Computed values

When Zn2FeV3O8 (R-3m) is calculated with r2SCAN+U shifted to the HSE06 gap, the refractive index n (λ → ∞) is 2.23, the ε_inf is 4.97, the refractive index at 589 nm is 2.52, the birefringence in the long-wavelength limit is 0.058, the Δn at 589 nm is 0.177 and the photon energy at which the direct absorption coefficient reaches 1 μm⁻¹ is 2.34 eV.
When C14H11N2NdO11 (P-1) is calculated with r2SCAN+rVV10, the hole mass 11° off the a-axis is 4.5 mₑ, the hole mass 14° off [011̄] is 22 mₑ and the hole mass 14° off [011] is 31 mₑ.